Simulation summary

At the DD-PBE0 level, an interstitial O2 molecule in amorphous In-Ga-Zn oxide (In:Ga:Zn = 1:3:6) (mean over sites beside voids) (remark: a learned potential made the glass; not checked against measurements, and a related check on crystals missed) shows a charge-state transition level (0/-2) under the CBM of 1.18 eV, a charge-state transition level (0/-1) under the CBM of 1.21 eV and a charge-state transition level (-1/-2) under the CBM of 1.16 eV.

According to PBEsol on HSE06 geometries, the zinc-tin pair (Zn<sub>Ga</sub>–Sn<sub>In</sub>) in indium gallium zinc oxide in P2/m (Ga and Zn ordered in rows, charge +1, spin 1/2, on the In site with 6 O at a mean 2.19 Å, about Cs symmetry, nucleus: Sn with 6 O at 2.07 to 2.11 Å, part of the defect, 5.81 Å from the atom with the most spin) (remark: not a gapped ground state in this method; the isotropic part lacks core polarization) has a Fermi contact term of the ¹¹⁹Sn hyperfine interaction of 16.1 MHz and an anisotropic ¹¹⁹Sn hyperfine coupling constant b (A∥ = a + 2b) of -0.32 MHz.

At the ωB97M-V/SMD//B3LYP-D4 level, the aqueous-phase reaction between H<sub>2</sub>O<sub>2</sub> and Hf(NH<sub>2</sub>)<sub>3</sub>(NHHf(NH<sub>2</sub>)<sub>3</sub>) producing Hf(NH<sub>2</sub>)<sub>4</sub> and Hf(NH<sub>2</sub>)<sub>3</sub>(OOH) (purely implicit solvation in pure water, undissociated molecules at 1 M) (remark: checked against only a few measurements) shows a Δ<sub>r</sub>G(25 °C) of -63.6 kJ/mol and a reaction electronic energy of -60.2 kJ/mol.

At the optB88-vdW//r²SCAN+rVV10 level, the reaction Si-H* + SiMe3(NMe2) → Si-NMe2* + SiHMe3 (SiMe3(NMe2) = (dimethylamino)trimethylsilane) on β-Si<sub>3</sub>N<sub>4</sub>(0001) with 6.0 Si-H/nm² and 6.0 NH/nm² (surface cell area 1.50 nm²) (remark: r2SCAN+rVV10 missed its lab check on barriers) shows an activation energy from the adsorbed state of 2.24 eV and a saddle-point energy relative to the isolated reactants of 1.52 eV.

According to r²SCAN with HSE06 band edges, a sodium interstitial in aluminium nitride (optimal growth conditions for doping, Na at 0 eV on a chemical-potential scale where the pure element is 0) (remark: a lower state may be missing; not checked against measurements) has a formation energy (charge +1, Fermi level at VBM) of 1.87 eV and a formation energy with the Fermi level at midgap of 4.67 eV.

According to r2SCAN, an O atom (bonded to 1 In and 2 Ga; 3.58 Å from the defect) at interstitial H (charge +1; as a hydroxyl; nearest metals In at 2.7 Å, In at 2.7 Å, Ga at 2.8 Å, In at 2.8 Å and In at 2.9 Å) in amorphous indium-gallium oxide (1:1 In:Ga) (remark: such values missed their lab check; a learned potential made the glass; includes a lasting rearrangement of the glass) has a ¹⁷O QCC (C_Q) of 5.36 MHz and an electric field gradient asymmetry parameter of 0.30.

According to r²SCAN+rVV10, a free-standing rhombohedral (R3) HfO<sub>2</sub>(111) slab with 5 cation layers (indexed on a 5.1 × 5.1 × 5.1 Å cell, with 2 H2O taken up on each face per 44 Å² cell, faces named by its polarization as cut) (remark: not checked against measurements; the film left that phase as it relaxed, and what it became depends on the search) has a layer-averaged bond length for cation layer 1 (layer 1 at the positive polar face) of 2.100 angstrom, a layer-averaged bond length for cation layer 2 (layer 1 at the positive polar face) of 2.099 angstrom, a layer-averaged bond length for cation layer 3 (layer 1 at the positive polar face) of 2.102 angstrom, a layer-averaged bond length for cation layer 4 (layer 1 at the positive polar face) of 2.099 angstrom and a layer-averaged bond length for cation layer 5 (layer 1 at the positive polar face) of 2.100 angstrom.

At the ωB97M-V//r²SCAN+rVV10 level, the reaction In* + 3 F* + 3 HNMe2(g) → In vacancy + In(NMe2)3(g) + 3 HF(g) at a top In atom (originally bonded to 6 F) on InF3(01-12) (1.17 nm² cell) (remark: r2SCAN+rVV10 missed its lab check on which materials etch) shows an energy change of the overall reaction per etched atom of 6.63 eV.